HSE06 predicts that a defect pair of a Sr-on-Hf substitution and a C-on-O substitution in m-hafnium dioxide (charge -1, spin 1/2, on the O site with 3 Hf at a mean 2.08 Å, about C1 symmetry, nucleus: Sr with 6 O at 2.27 to 2.48 Å, part of the defect, 2.86 Å from the atom with the most spin) (remark: the isotropic part lacks core polarization) has an isotropic ⁸⁷Sr hyperfine coupling constant of 1.85 MHz and a b(⁸⁷Sr) (hyperfine convention A∥ = a + 2b) of -0.27 MHz.
r2SCAN on HSE06 geometries gives a defect pair of a vacant O site and an Al-on-Ti substitution in antiferrodistortive strontium titanium oxide (charge +2, spin 1/2, on the O site with 4 Sr and 2 Ti at a mean 2.49 Å, about C1 symmetry, nucleus: Sr with 12 O at 2.65 to 2.91 Å, 2.79 Å from the atom with the most spin) (remark: some of the distortion may be the host's own; the isotropic part lacks core polarization) an isotropic ⁸⁷Sr hyperfine coupling constant of 4.67 MHz and a b(⁸⁷Sr) (hyperfine convention A∥ = a + 2b) of 0.21 MHz.